LaPd2Zn (space group Pnma, no. 62) by DFT-r2SCAN => states at the Fermi level 0.52 per eV per atom